Calculated properties

Formula & Symmetry & Case & Theory & Result \\
\hline
rhombohedral GaAl3AsSb3 & No. 160 & neutral Vac_Sb center (next to 1 Al and 3 Ga), 32-atom cell & DFT-r2SCAN & average outward displacement of the defect's nearest neighbors -0.180 Å; maximum host-atom displacement Δr_max 0.630 Å \\
monoclinic Al3N2As & No. 8 & - & DFT-PBE & crystal density 3.708 g/cm^3; ⟨d_NN⟩ 2.007 Å; mean bond length at the As site for 4-fold coordination 2.433 Å \\
triclinic Sr3P4 & No. 1 & neutral Vac_P center (7-fold site), 28-atom cell, P-rich & MACE-MPA-0 (machine-learned potential) & formation energy E_f 1.25 eV \\
trigonal Pb3SiC2 & No. 156 & free-standing 2D crystal, 1 layer & rev-vdW-DF2 & ⟨d_NN⟩ 2.258 Å; z_max − z_min of the atomic positions 9.042 Å; a 3.378 Å \\